Computed values

La<sub>2</sub>IrPt<sub>3</sub>Ga<sub>4</sub> [P-4m2] was studied in DFT-r2SCAN (remark: metallic, and in good metals electrons carry most of the heat), where its B/G equals 3.76, its speed of sound (longitudinal) equals 3.98 km s⁻¹, its transverse acoustic velocity equals 1.76 km s⁻¹, its mean acoustic wave velocity equals 1.99 km s⁻¹, its T<sub>Debye</sub> equals 221 K and its lower limit of lattice thermal conductivity equals 0.58 W m-1 K-1.
ScRuIrGa [Pmmm] was studied in DFT-r2SCAN (remark: metallic, and in good metals electrons carry most of the heat), where its B/G equals 2.28, its speed of sound (longitudinal) equals 5.24 km s⁻¹, its transverse acoustic velocity equals 2.76 km s⁻¹, its mean acoustic wave velocity equals 3.08 km s⁻¹, its T<sub>Debye</sub> equals 373 K and its lower limit of lattice thermal conductivity equals 0.99 W m-1 K-1.
C<sub>16</sub>H<sub>6</sub>AuCuF<sub>10</sub>N<sub>2</sub> [P1] was studied in r2SCAN+rVV10, where its B/G equals 2.45, its speed of sound (longitudinal) equals 2.87 km s⁻¹, its transverse acoustic velocity equals 1.48 km s⁻¹, its mean acoustic wave velocity equals 1.65 km s⁻¹, its T<sub>Debye</sub> equals 220 K and its lower limit of lattice thermal conductivity equals 0.65 W m-1 K-1.
Sr3InGa3 [C2/m] was studied in DFT-r2SCAN (remark: metallic, and in good metals electrons carry most of the heat), where its B/G equals 1.58, its speed of sound (longitudinal) equals 3.76 km s⁻¹, its transverse acoustic velocity equals 2.20 km s⁻¹, its mean acoustic wave velocity equals 2.44 km s⁻¹, its T<sub>Debye</sub> equals 236 K and its lower limit of lattice thermal conductivity equals 0.48 W m-1 K-1.
InCrF<sub>3</sub> [P-1] was studied in r2SCAN+U+rVV10, where its B/G equals 1.91, its speed of sound (longitudinal) equals 2.97 km s⁻¹, its transverse acoustic velocity equals 1.65 km s⁻¹, its mean acoustic wave velocity equals 1.84 km s⁻¹, its T<sub>Debye</sub> equals 219 K and its lower limit of lattice thermal conductivity equals 0.56 W m-1 K-1.
BiInSe<sub>2</sub> [C2/m] was studied in r2SCAN+rVV10 (remark: metallic, and in good metals electrons carry most of the heat), where its B/G equals 3.33, its speed of sound (longitudinal) equals 2.92 km s⁻¹, its transverse acoustic velocity equals 1.35 km s⁻¹, its mean acoustic wave velocity equals 1.52 km s⁻¹, its T<sub>Debye</sub> equals 146 K and its lower limit of lattice thermal conductivity equals 0.32 W m-1 K-1.
FeOsZn [P4/nmm] was studied in DFT-r2SCAN (remark: metallic, and in good metals electrons carry most of the heat), where its B/G equals 1.70, its speed of sound (longitudinal) equals 4.87 km s⁻¹, its transverse acoustic velocity equals 2.80 km s⁻¹, its mean acoustic wave velocity equals 3.10 km s⁻¹, its T<sub>Debye</sub> equals 389 K and its lower limit of lattice thermal conductivity equals 1.0 W m-1 K-1.
Within DFT-r2SCAN, YScCu<sub>2</sub>Si<sub>2</sub> [P-3m1] (remark: metallic, and in good metals electrons carry most of the heat) is found to have a B/G of 1.59, a speed of sound (longitudinal) of 6.15 km s⁻¹, a transverse acoustic velocity of 3.59 km s⁻¹, a mean acoustic wave velocity of 3.99 km s⁻¹, a T<sub>Debye</sub> of 460 K and a lower limit of lattice thermal conductivity of 1.1 W m-1 K-1.
Within DFT-r2SCAN, half-Heusler HfIrBi [F-43m] is found to have a B/G of 2.41, a speed of sound (longitudinal) of 4.01 km s⁻¹, a transverse acoustic velocity of 2.07 km s⁻¹, a mean acoustic wave velocity of 2.32 km s⁻¹, a T<sub>Debye</sub> of 246 K and a lower limit of lattice thermal conductivity of 0.58 W m-1 K-1.
YGeF7 [P21/c] was studied in DFT-r2SCAN, where its B/G equals 1.51, its speed of sound (longitudinal) equals 5.38 km s⁻¹, its transverse acoustic velocity equals 3.19 km s⁻¹, its mean acoustic wave velocity equals 3.53 km s⁻¹, its T<sub>Debye</sub> equals 447 K and its lower limit of lattice thermal conductivity equals 1.2 W m-1 K-1.
Within r2SCAN+rVV10, Sn3Se2S [P-3m1] (remark: metallic, and in good metals electrons carry most of the heat) is found to have a B/G of 1.73, a speed of sound (longitudinal) of 4.16 km s⁻¹, a transverse acoustic velocity of 2.38 km s⁻¹, a mean acoustic wave velocity of 2.64 km s⁻¹, a T<sub>Debye</sub> of 266 K and a lower limit of lattice thermal conductivity of 0.57 W m-1 K-1.
Within DFT-r2SCAN, Y<sub>2</sub>CuInS<sub>4</sub> [Cmcm] is found to have a B/G of 1.84, a speed of sound (longitudinal) of 4.74 km s⁻¹, a transverse acoustic velocity of 2.66 km s⁻¹, a mean acoustic wave velocity of 2.96 km s⁻¹, a T<sub>Debye</sub> of 311 K and a lower limit of lattice thermal conductivity of 0.70 W m-1 K-1.
Zr<sub>4</sub>VNi<sub>4</sub>P<sub>4</sub> [I4/m] was studied in DFT-r2SCAN (remark: metallic, and in good metals electrons carry most of the heat), where its B/G equals 1.85, its speed of sound (longitudinal) equals 6.80 km s⁻¹, its transverse acoustic velocity equals 3.81 km s⁻¹, its mean acoustic wave velocity equals 4.24 km s⁻¹, its T<sub>Debye</sub> equals 522 K and its lower limit of lattice thermal conductivity equals 1.4 W m-1 K-1.
Within DFT-r2SCAN, B<sub>2</sub>SO<sub>6</sub> [Ibam] is found to have a B/G of 1.45, a speed of sound (longitudinal) of 7.42 km s⁻¹, a transverse acoustic velocity of 4.45 km s⁻¹, a mean acoustic wave velocity of 4.92 km s⁻¹, a T<sub>Debye</sub> of 689 K and a lower limit of lattice thermal conductivity of 2.0 W m-1 K-1.
Within DFT-r2SCAN, alpha-BaZr(PO4)2 [C2/m] is found to have a B/G of 1.70, a speed of sound (longitudinal) of 5.33 km s⁻¹, a transverse acoustic velocity of 3.06 km s⁻¹, a mean acoustic wave velocity of 3.40 km s⁻¹, a T<sub>Debye</sub> of 410 K and a lower limit of lattice thermal conductivity of 1.0 W m-1 K-1.
Ni<sub>2</sub>PtSi [Fmmm] was studied in DFT-r2SCAN (remark: metallic, and in good metals electrons carry most of the heat), where its B/G equals 2.82, its speed of sound (longitudinal) equals 5.33 km s⁻¹, its transverse acoustic velocity equals 2.61 km s⁻¹, its mean acoustic wave velocity equals 2.94 km s⁻¹, its T<sub>Debye</sub> equals 383 K and its lower limit of lattice thermal conductivity equals 1.1 W m-1 K-1.
Within r2SCAN+U, FeTa2O6 [P42/mnm] is found to have a B/G of 2.33, a speed of sound (longitudinal) of 6.30 km s⁻¹, a transverse acoustic velocity of 3.29 km s⁻¹, a mean acoustic wave velocity of 3.68 km s⁻¹, a T<sub>Debye</sub> of 484 K and a lower limit of lattice thermal conductivity of 1.4 W m-1 K-1.
C<sub>4</sub>H<sub>2</sub>O<sub>4</sub>N<sub>2</sub> [P2<sub>1</sub>/c] was studied in r2SCAN+rVV10, where its B/G equals 1.79, its speed of sound (longitudinal) equals 4.62 km s⁻¹, its transverse acoustic velocity equals 2.61 km s⁻¹, its mean acoustic wave velocity equals 2.90 km s⁻¹, its T<sub>Debye</sub> equals 409 K and its lower limit of lattice thermal conductivity equals 1.2 W m-1 K-1.
Sr2YCu2GaO7 [Ima2] was studied in DFT-r2SCAN, where its B/G equals 1.97, its speed of sound (longitudinal) equals 6.11 km s⁻¹, its transverse acoustic velocity equals 3.36 km s⁻¹, its mean acoustic wave velocity equals 3.75 km s⁻¹, its T<sub>Debye</sub> equals 475 K and its lower limit of lattice thermal conductivity equals 1.3 W m-1 K-1.
Mn2Rh6B [Fm-3m] was studied in DFT-r2SCAN (remark: metallic, and in good metals electrons carry most of the heat), where its B/G equals 2.28, its speed of sound (longitudinal) equals 5.78 km s⁻¹, its transverse acoustic velocity equals 3.04 km s⁻¹, its mean acoustic wave velocity equals 3.40 km s⁻¹, its T<sub>Debye</sub> equals 427 K and its lower limit of lattice thermal conductivity equals 1.2 W m-1 K-1.
Within DFT-r2SCAN, Y<sub>3</sub>Ni<sub>4</sub>Sn<sub>2</sub>Si<sub>2</sub> [Immm] (remark: metallic, and in good metals electrons carry most of the heat) is found to have a B/G of 1.98, a speed of sound (longitudinal) of 5.30 km s⁻¹, a transverse acoustic velocity of 2.91 km s⁻¹, a mean acoustic wave velocity of 3.25 km s⁻¹, a T<sub>Debye</sub> of 370 K and a lower limit of lattice thermal conductivity of 0.91 W m-1 K-1.
Within r2SCAN+rVV10, cubic potassium hexachlorotellurate [Fm-3m] is found to have a B/G of 2.03, a speed of sound (longitudinal) of 3.38 km s⁻¹, a transverse acoustic velocity of 1.84 km s⁻¹, a mean acoustic wave velocity of 2.06 km s⁻¹, a T<sub>Debye</sub> of 201 K and a lower limit of lattice thermal conductivity of 0.43 W m-1 K-1.
Sc4Rh3Ir [I4/mmm] was studied in DFT-r2SCAN (remark: metallic, and in good metals electrons carry most of the heat), where its B/G equals 2.43, its speed of sound (longitudinal) equals 5.35 km s⁻¹, its transverse acoustic velocity equals 2.76 km s⁻¹, its mean acoustic wave velocity equals 3.09 km s⁻¹, its T<sub>Debye</sub> equals 360 K and its lower limit of lattice thermal conductivity equals 0.93 W m-1 K-1.
Ca<sub>2</sub>ScHfSb<sub>4</sub> [P2/m] was studied in r2SCAN+rVV10 (remark: metallic, and in good metals electrons carry most of the heat), where its B/G equals 2.05, its speed of sound (longitudinal) equals 4.03 km s⁻¹, its transverse acoustic velocity equals 2.19 km s⁻¹, its mean acoustic wave velocity equals 2.45 km s⁻¹, its T<sub>Debye</sub> equals 240 K and its lower limit of lattice thermal conductivity equals 0.51 W m-1 K-1.
Within DFT-r2SCAN, BaAg<sub>2</sub>Al<sub>5</sub> [Immm] (remark: metallic, and in good metals electrons carry most of the heat) is found to have a B/G of 1.60, a speed of sound (longitudinal) of 5.16 km s⁻¹, a transverse acoustic velocity of 3.01 km s⁻¹, a mean acoustic wave velocity of 3.34 km s⁻¹, a T<sub>Debye</sub> of 363 K and a lower limit of lattice thermal conductivity of 0.83 W m-1 K-1.
BaSr<sub>2</sub>Cu<sub>2</sub> [P4/mbm] was studied in DFT-r2SCAN (remark: metallic, and in good metals electrons carry most of the heat), where its B/G equals 1.77, its speed of sound (longitudinal) equals 2.92 km s⁻¹, its transverse acoustic velocity equals 1.66 km s⁻¹, its mean acoustic wave velocity equals 1.84 km s⁻¹, its T<sub>Debye</sub> equals 171 K and its lower limit of lattice thermal conductivity equals 0.34 W m-1 K-1.
Within DFT-r2SCAN, Zr2NbAl2 [P4/mbm] (remark: metallic, and in good metals electrons carry most of the heat) is found to have a B/G of 1.59, a speed of sound (longitudinal) of 6.18 km s⁻¹, a transverse acoustic velocity of 3.61 km s⁻¹, a mean acoustic wave velocity of 4.01 km s⁻¹, a T<sub>Debye</sub> of 443 K and a lower limit of lattice thermal conductivity of 1.0 W m-1 K-1.
Within DFT-r2SCAN, Ca4Mg3Au [P4/mmm] (remark: metallic, and in good metals electrons carry most of the heat) is found to have a B/G of 2.08, a speed of sound (longitudinal) of 4.04 km s⁻¹, a transverse acoustic velocity of 2.19 km s⁻¹, a mean acoustic wave velocity of 2.44 km s⁻¹, a T<sub>Debye</sub> of 237 K and a lower limit of lattice thermal conductivity of 0.50 W m-1 K-1.
AgIn(SeO<sub>4</sub>)<sub>2</sub> [R-3] was studied in DFT-r2SCAN, where its B/G equals 2.04, its speed of sound (longitudinal) equals 3.67 km s⁻¹, its transverse acoustic velocity equals 2.00 km s⁻¹, its mean acoustic wave velocity equals 2.23 km s⁻¹, its T<sub>Debye</sub> equals 280 K and its lower limit of lattice thermal conductivity equals 0.76 W m-1 K-1.
Within DFT-r2SCAN, YMo2B6 [Immm] (remark: metallic, and in good metals electrons carry most of the heat) is found to have a B/G of 1.43, a speed of sound (longitudinal) of 8.73 km s⁻¹, a transverse acoustic velocity of 5.26 km s⁻¹, a mean acoustic wave velocity of 5.81 km s⁻¹, a T<sub>Debye</sub> of 795 K and a lower limit of lattice thermal conductivity of 2.3 W m-1 K-1.
MgHg<sub>2</sub>S<sub>3</sub> [Cmc2<sub>1</sub>] was studied in r2SCAN+rVV10, where its B/G equals 3.96, its speed of sound (longitudinal) equals 3.71 km s⁻¹, its transverse acoustic velocity equals 1.61 km s⁻¹, its mean acoustic wave velocity equals 1.82 km s⁻¹, its T<sub>Debye</sub> equals 187 K and its lower limit of lattice thermal conductivity equals 0.46 W m-1 K-1.
MgVSiO<sub>5</sub> [P1] was studied in r2SCAN+U, where its B/G equals 1.78, its speed of sound (longitudinal) equals 7.85 km s⁻¹, its transverse acoustic velocity equals 4.45 km s⁻¹, its mean acoustic wave velocity equals 4.95 km s⁻¹, its T<sub>Debye</sub> equals 677 K and its lower limit of lattice thermal conductivity equals 2.0 W m-1 K-1.